1. Mg2Zn3Se2Te3 (space group R3m), (11-20) surface, 4.3 Å film: HISS+SOC calculated energy band gap 3.2 eV